Computed values

r²SCAN+rVV10 gives CuTe5Y6 (C2/m, #12) an ε_2 at 3 eV excluding the intraband (Drude) term of 6.1 and an ε_2 at 5 eV excluding the intraband (Drude) term of 8.7.
r²SCAN predicts that Hg19Rb5 (I4/m, #87) has a DOS(E_F) of 0.31 per eV per atom.